{"compound": "SrB2O4", "space_group": "Pbcn", "method": "DFT-r2SCAN", "formation enthalpy [eV atom⁻¹]": -2.9}
{"compound": "Zn2PI", "space_group": "I-42d", "method": "DFT-r2SCAN", "formation enthalpy [eV atom⁻¹]": -0.5}
{"compound": "SiSe", "space_group": "Pnma", "method": "r2SCAN+rVV10", "formation enthalpy [eV atom⁻¹]": -0.3}
{"compound": "trigonal ordered Mg0.8Cd0.2Se", "space_group": "P3m1", "method": "r2SCAN+rVV10", "formation enthalpy [eV atom⁻¹]": -1.3}
{"compound": "hexagonal PdY2Sb2", "space_group": "P63mc", "method": "DFT-r2SCAN", "formation enthalpy [eV atom⁻¹]": -1.3}
{"compound": "tetragonal ZnAg2SiTe4", "space_group": "I-4", "method": "DFT-r2SCAN", "formation enthalpy [eV atom⁻¹]": -0.2}
{"compound": "SrBi3O6", "space_group": "R-3", "method": "DFT-r2SCAN", "formation enthalpy [eV atom⁻¹]": -1.5}
{"compound": "tetragonal Nd2BaS4", "space_group": "I-42d", "method": "r2SCAN+rVV10", "formation enthalpy [eV atom⁻¹]": -2.4}
{"compound": "tetragonal AlBa3SbO7", "space_group": "I4mm", "method": "DFT-HSE06", "formation enthalpy [eV atom⁻¹]": -2.5}
{"compound": "cubic Ta8CN7", "space_group": "Fm-3m", "method": "DFT-r2SCAN", "formation enthalpy [eV atom⁻¹]": -0.9}
{"compound": "Ta3SiC", "space_group": "Cmcm", "method": "DFT-r2SCAN", "formation enthalpy [eV atom⁻¹]": -0.7}
{"compound": "monoclinic ScAsS3", "space_group": "P21/m", "method": "r2SCAN+D4", "formation enthalpy [eV atom⁻¹]": -1.1}